amorphous In-Ga-Zn-O (In:Ga:Zn = 2:1:2), Zn atom (neighbours O at 1.93, 1.95 and 1.99 Å; H at 1.65 Å; nearest metal Zn at 2.73 Å; 1.65 Å from the defect) at an O vacancy holding one H (charge -1; as H on metal; the missing O was bonded to 2 In and 2 Zn; nearest metals In at 2.0 Å, Zn at 2.0 Å, In at 2.1 Å, Zn at 2.3 Å and Ga at 3.4 Å)
functional: LAK ΔSCF on r²SCAN geometries
remark: not checked against measurements; a learned potential made the glass; it may ionize in a larger cell; metals trap two of the electrons, and in HSE06 such forms are almost never as stable as charge +1; without the cell's charged background, about 0.2 eV higher per unit of positive charge
core-level Zn 2p binding-energy shift (relative to its element's mean in the defect-free film): 0.06 eV

(-111)-oriented monoclinic HfO2 after surface hydroxylation (2.3 × 10¹⁴ terminal and 2.3 × 10¹⁴ bridging OH groups/cm²), C atom (bonded to 3 H and C; one of 3 alike) of intact adsorbed tBuNH2, at a coverage of 0.76/nm²
functional: r²SCAN ΔSCF on r²SCAN+rVV10 geometries
remark: its lab check passed, but had no case like this
core-level C 1s binding energy (from the vacuum level of the adsorbate-free surface, calibrated to one measured line): 290.16 eV

reaction Ni(dmap)2(g) → Ni(s) + Hdmap(g) + CH3N(CH3)CH2C(CH3)O(g), Hdmap: 1-dimethylamino-2-propanol, dmap: 1-dimethylamino-2-propoxide
functional: r²SCAN+rVV10//rev-vdW-DF2
remark: this method missed its lab check, putting depositions too far uphill
electronic reaction energy: 0.37 eV
reaction free energy with each gas at 1 bar (200 °C): -0.90 eV
reaction free energy with each gas at 1 bar (300 °C): -1.14 eV
reaction free energy with each gas at 1 bar (400 °C): -1.38 eV

tetragonal ZrSiO4 (I41/amd), nearest-neighbor P_{Si}–H_{i} pair, lowest-energy configuration for each charge state
functional: r2SCAN
remark: the pair may not be bound; not checked against measurements
relaxation volume (charge +2, Fermi level at the valence band top): 1.3 Å³
relaxation volume (charge +2, Fermi level at the conduction band bottom): 10.1 Å³
slope of the formation energy with tensile biaxial strain in the (001) plane (charge +2, Fermi level at the valence band top): -64 meV/%
slope of the formation energy with tensile strain under uniaxial stress along [100] (charge +2, Fermi level at the valence band top, minimum over orientations): -60 meV/%
slope of the formation energy with tensile strain under uniaxial stress along [100] (charge +2, Fermi level at the valence band top, maximum over orientations): -1 meV/%

reaction HCl* → Cl* + H* on Si-terminated IrSi(011) (axes b < a < c) precovered with 8.9 Cl per nm², slab cell with a surface area of 1.57 nm²
functional: rev-vdW-DF2
remark: not checked against measurements
reaction energy (each species adsorbed separately): -0.76 eV

amorphous Ta2O5 with 4.7 OH per nm², N atom (in C6H16HfN2; bonded to 2 C and Hf; one of 2 alike) of the adsorbed product of the step O-H* + O-Hf(NEtMe)3* → (O)2Hf(NEtMe)2* + HNEtMe (earlier: Hf(NEtMe)4 binds at O-H and loses NEtMe as HNEtMe), coverage 0.79 per nm²
functional: PBEsol ΔSCF on r²SCAN+rVV10 geometries
remark: its lab check passed, but had no case like this; one small patch, and a learned potential made the glass; the surface is metastable, as it has a lower form; the product may have lower forms
core-level N 1s binding energy (from the vacuum level of the adsorbate-free surface, calibrated to one measured line): 402.58 eV

beta-Si3N4 (P63/m), Mg on Si's site next to Si on N's site, on the N site with 3 Si neighbours at a mean 1.74 Å, net spin 0 μB at charge +3 and 1 μB at charge +2
functional: HSE06
remark: it has rearranged away from the named sites; one vibration describes it poorly; such values missed their lab check
Huang Rhys factor (charge +3, from the geometry of charge +2): 38
effective phonon energy (charge +3, along the +3/+2 configuration coordinate): 22 meV
Huang Rhys factor (charge +2, from the geometry of charge +3): 37
effective phonon energy (charge +2, along the +3/+2 configuration coordinate): 24 meV
emission width at 0 K (electron capture at charge +3): 0.44 eV
emission width at 0 K (hole capture at charge +2): 0.45 eV

cubic Y2O3 (Ia-3), nearest-neighbor Al_{Y}–F_{O} pair, lowest-energy configuration for each charge state
functional: DD-r²SCAN
remark: its two charges lie on unlike sites or axes; not checked against measurements
transition level above valence band (0/-1): 6.07 eV
pressure coefficient of the transition level's height above the valence band (0/-1): 76 meV/GPa
pressure coefficient of the transition level's depth below the conduction band (0/-1): -47 meV/GPa

gas-phase protonolysis TS for AlF2I + HI → AlFI2 + HF, on the singlet surface
functional: ωB97X-D3(BJ)
magnitude of the imaginary frequency: 784 cm-1
total Hirshfeld charge on the first reactant's atoms: -0.16 e

amorphous indium-gallium oxide (3:1 In:Ga), In atom (bonded to 6 O; to 5 O without the defect; 3.76 Å from the defect) at an O vacancy with one H 2.3 Å away (charge -1; as H on metal; the missing O was bonded to 3 In; the metals nearest to the vacant site are In at 1.3 Å, In at 2.0 Å, In at 2.5 Å, In at 3.7 Å and In at 3.8 Å)
functional: r2SCAN
remark: not checked against measurements; a learned potential made the glass; the structure isn't a minimum in HSE06; it may ionize in a larger cell; metals trap two of the electrons, and in HSE06 such forms are almost never as stable as charge +1; without the cell's charged background, about 0.2 eV higher per unit of positive charge; with the core hole its sign may differ
initial-state In 1s binding-energy shift (relative to its element's mean in the defect-free film): -0.09 eV
initial-state In 1s binding-energy shift (relative to the same atom without the defect): -0.14 eV

amorphous indium-gallium oxide (1:1 In:Ga), O atom (neighbours Ga at 1.91 Å (which has 5 O), In at 2.10 Å (5 O), In at 2.12 Å (6 O)), quenched sample no. 8, free of defects, convolved with a 1 eV broadening function, energies calibrated on the observed peak of ZnO
functional: r²SCAN with a full core hole
remark: such values missed their lab check; a learned potential made the glass
onset of the O K-edge absorption (where the cross-section reaches 0.25 Mb): 531.67 eV
centroid of the O K-edge absorption (over 528 to 548 eV): 538.57 eV
peak energy of the O K-edge absorption (1st of 4 peaks): 534.0 eV
peak energy of the O K-edge absorption (2nd of 4 peaks): 538.2 eV
peak energy of the O K-edge absorption (3rd of 4 peaks): 540.0 eV
peak energy of the O K-edge absorption (4th of 4 peaks): 543.7 eV

Mo (Im-3m), ordered substitutional alloy with Zr occupying 1/16 of the Mo sites, charge-neutral Mo15Zr cell with Pm-3m symmetry, uniaxial tensile loading along [100], all other stress components relaxed to zero
functional: r2SCAN
volume change (at 12.5% tensile strain): 5.3 %
volume change (at 15% tensile strain): 5.8 %
volume change (at 17.5% tensile strain): 6.1 %

Ga vacancy (V_Ga) near the heterojunction of pseudomorphic Al0.25Ga0.75N with GaN(0001), 4.2 Å deep in GaN from interface 2, the N-polar (000-1) face of GaN in contact with Al0.25Ga0.75N, 4-fold N coordinated
functional: HSE06
remark: one site in one model; this method missed its lab check
transition level above valence band of GaN (0/-1): 1.39 eV
transition level below conduction band of GaN (0/-1): 1.82 eV
transition level above valence band of Al0.25Ga0.75N (0/-1): 1.56 eV
transition level below conduction band of Al0.25Ga0.75N (0/-1): 2.15 eV
transition level above valence band of GaN (-1/-2): 1.82 eV
transition level below conduction band of GaN (-1/-2): 1.40 eV

gaseous YCl2(OtBu), name: (tert-butoxo)dichloroyttrium
functional: binary-encounter-Bethe (BEB) theory on G0W0 levels//ωB97X-D3(BJ)
remark: not checked against measurements
electron-impact ionization rate coefficient (Maxwellian electrons, kT = 2 eV): 4.9e-16 m³/s
electron-impact ionization rate coefficient (Maxwellian electrons, kT = 3 eV): 4.6e-15 m³/s
electron-impact ionization rate coefficient (Maxwellian electrons, kT = 5 eV): 3.2e-14 m³/s
electron-impact ionization rate coefficient (Maxwellian electrons, kT = 10 eV): 1.7e-13 m³/s

conversion of adsorbed H2O to adsorbed OH plus adsorbed hydrogen on Ru(0001) covered beforehand by 1.3 DMBD per nm², 1.59 nm² cell, dmbd: 2,3-dimethylbutadiene
functional: r²SCAN+rVV10//rev-vdW-DF2
remark: the same calculation in rev-vdW-DF2 missed its lab check on clean surfaces' barriers
activation barrier from the adsorbed reactant: 0.74 eV
reverse activation barrier from the separately adsorbed products: 1.24 eV

cubic Nb (Im-3m), manganese hopping between interstitial positions
functional: RPBE on r²SCAN geometries
remark: not checked against measurements; a lower path may be missing
solution energy at the highest saddle (against bulk Mn): 2.54 eV

solid Co(C17H23)2 (C17H23 has SMILES CC(C)(C)c1c[c-](C(C)(C)C)c2ccccc12), molecular crystal, space group P21/c, 4 formula units per primitive cell
functional: rev-vdW-DF2
density: 1.248 g/cm³
lattice constant along the unique axis: 9.617 Å

bare α-Al2O3(1-102), ordered monolayer of the phosphonic acid C10H6F17O3P (R-PO(OH)2 → RPO3H* + H*, R = 1H,1H,2H,2H-perfluorodecyl, H* on a surface anion), 2.74 molecules per nm², 2 per cell
functional: r²SCAN+rVV10 on rev-vdW-DF2 geometries
remark: this kind of calculation missed its lab check; such changes were mostly too negative; protons moved, so the layer isn't quite the equation's product
change in work function on coating (the step in the vacuum level, with no band bending): 0.86 eV

the gas-phase protolysis RhF6 + CH3C(O)OH → Rh(CH3C(O)O)F5 + HF
functional: PW6B95-D3(BJ)//ωB97X-D3(BJ)
remark: the same calculation in ωB97M-V missed its lab check on transition metals' reaction enthalpies
reaction enthalpy at 298 K: -91.8 kJ/mol

non-polar orthorhombic (Pbcn) HfO2 with C on 3.12% of the anion sites and compensating vacancies on 3.12% of the O sites, Hf32C2O60 periodic cell, no epitaxial constraint, relaxed lattice
functional: HSE06 on r²SCAN+rVV10 geometries
remark: not checked against measurements
energy relative to the polar Pca21 phase: 36.3 meV per formula unit

reaction Ni(EtCp)2* → Ni(EtCp)* + (EtCp)* on Al/Ni-terminated NiAl(110) precovered with 4.9 C2H5 per nm², slab cell with a surface area of 1.64 nm²
functional: rev-vdW-DF2
remark: this method missed its lab check on clean surfaces' barriers; only an estimate, as no saddle converged; the clean surface's value is doubtful
energy of the transition state less that on the clean surface, both relative to the gas: 1.20 eV

NH-terminated TiN(111) (1 ML of NH on the sites of the next N layer), surface N atom (bonded to 3 Ti, and to Ta of the adsorbate; 0.2 Å above the adsorbate-free surface's top heavy atom) beside the adsorbed product of the step N-H* + Ta(NMe2)5 → N-Ta(NMe2)4* + HNMe2, at a coverage of 1.08/nm²
functional: PBEsol ΔSCF on r²SCAN+rVV10 geometries
remark: its lab check passed, but had no case like this; an idealized termination; the product may have lower forms
core-level N 1s binding energy (from the Fermi level, calibrated to one measured line): 396.64 eV
core-level N 1s binding-energy shift (relative to the substrate's own line): -0.79 eV

intact Si–O bond close to the interface of SiO2 on Si0.5Ge0.5(001) strained to the Si lattice, 0.8 Å into the amorphous SiO2 from interface 1, total charge 0, reaction: Si-O + HF → Si-F + H-O
functional: HSE06 + transition-state theory with a kT/h prefactor
remark: one path at one site in one model; an end point may not be fully relaxed; not checked against measurements
log10 of the zero-point-corrected forward rate per second (at 125 °C): -7.6
log10 of the zero-point-corrected forward rate per second (at 400 °C): 1.0
log10 of the zero-point-corrected reverse rate per second (at 125 °C): 9.1
log10 of the zero-point-corrected reverse rate per second (at 400 °C): 10.9

3C-SiC (F-43m) with Ti on 6.25% of the C sites (3.0×10²¹ cm⁻³), periodic array of neutral dopants, at the undoped r2SCAN lattice, site symmetry 3m, no spin-orbit coupling
functional: TASK on r²SCAN geometries
remark: not checked against measurements; the valence band edge is ill-defined
calculated mean energy of the Ti d level in the gap (above the valence band edge): 1.38 eV
calculated bottom of the Ti d level in the gap (above the valence band edge): 0.850 eV
calculated top of the Ti d level in the gap (above the valence band edge): 2.15 eV
filling of the Ti d level in the gap: 100 %
share on Ti of the Ti d level in the gap: 46 %

rutile (TiO2), nearest-neighbor Mg_{Ti}–Mg_{Ti} pair, charge -1, spin 1/2, about C1 symmetry, nucleus: Ti with 6 O at 1.73 to 2.14 Å, 3.98 Å from the atom with the most spin
functional: PBEsol on HSE06 geometries
remark: this charge is never the stable one
isotropic ⁴⁷Ti hyperfine coupling a: -1.27 MHz
axial ⁴⁷Ti hyperfine coupling b (A∥ = a + 2b): -0.38 MHz
quadrupole coupling eQVzz/h of ⁴⁷Ti: -33.2 MHz
net spin on the atom (in its Voronoi cell): 0.001 electrons

a single Ir adatom on bare monoclinic WO3(001), unreacted with the surface
functional: HSE06+D3(BJ)//r²SCAN+rVV10
remark: the same calculation in r2SCAN+rVV10 missed its lab check; an atom lies within the surface
binding energy against the free atom (positive if bound): 3.00 eV

hydrogen-terminated Ge(111) surface, reaction Ga(CH3)3(g) + H* → Ga(CH3)2* + CH4(g) (exchange with a surface group; the two bonds swap partners) at a surface Ge atom, in-plane supercell area 1.25 nm²
functional: ωB97M-V//r²SCAN+rVV10 with a CCSD(T) cluster correction
remark: not checked against measurements
adsorption energy before reaction (negative if bound): -0.43 eV
reaction energy (from the separated reactants to the separated products): -1.13 eV
reaction energy (from the separated reactants to the adsorbed products, before desorption): -1.31 eV
desorption energy of the gaseous product: 0.18 eV

fcc copper Σ9 (221)[1-10] symmetric tilt grain boundary, loaded normal to the GB at 0 K, lateral dimensions fixed, 80-site bicrystal, minimum width 5.1 Å, GB spacing 12 Å, 450 eV cutoff, strain relative to the clean bicrystal length, tension positive
functional: r2SCAN
remark: not fully relaxed
normal stress (at 18% strain): 12.0 GPa

an extra Ag atom in amorphous Si4O5N2, charge 0, mean over cells' lowest sites
functional: r2SCAN
remark: not checked against measurements; a learned potential made the glass; charge or spin leaves the guest in some cells
solution energy (against bulk Ag): 1.68 eV
solution energy (against a free Ag atom): -1.19 eV

amorphous In-Ga-Zn-O (In:Ga:Zn = 1:3:6), O atom (bonded to 1 In and 3 Zn; 3.17 Å from the defect) at interstitial H (charge +1; as a hydroxyl; nearest metals Ga at 2.4 Å, Zn at 2.6 Å, Zn at 2.6 Å, Ga at 2.8 Å and Zn at 3.1 Å)
functional: r2SCAN
remark: such values missed their lab check; a learned potential made the glass; the sign means little, as η is near 1
quadrupole coupling C_Q of ¹⁷O: 1.60 MHz
field-gradient asymmetry η: 0.93

a single Al adatom at a B step (with a triangular microfacet) of Os(0001)
functional: transition-state theory on RPBE with r²SCAN+rVV10's prefactor
remark: the same calculation in r2SCAN+rVV10 missed its lab check on barriers
rate per path of hopping along the step's foot (25 °C): 2e+09 s⁻¹
rate per path of hopping along the step's foot (100 °C): 8.6e+09 s⁻¹
rate per path of hopping along the step's foot (250 °C): 4.5e+10 s⁻¹
rate per path of hopping along the step's foot (400 °C): 1.1e+11 s⁻¹

α-cristobalite SiO2(101) with a single-silanol density of 4.9 nm⁻², reaction Ge-O-H* + InMe3 → Ge-O-InMe2* + CH4 (next cycle's ligand exchange; following O-H* + GeCl4 → O-GeCl3* + HCl and then O-GeCl3* + H2O → O-GeCl2(OH)* + HCl and then O-GeCl2(OH)* + H2O → O-GeCl(OH)2* + HCl and then O-GeCl(OH)2* + H2O → O-Ge(OH)3* + HCl; the grafted Ge is bonded to one O of the surface), A_cell = 1.63 nm²
functional: rev-vdW-DF2//r²SCAN+rVV10
remark: not checked against measurements
adsorption energy before reaction (negative if bound): -0.75 eV
reaction energy (from the separated reactants to the separated products): -1.56 eV
reaction energy (from the separated reactants to the separated products, at the best site found): -1.74 eV
reaction energy (from the separated reactants to the adsorbed products, before desorption): -1.67 eV
desorption energy of the gaseous product: 0.12 eV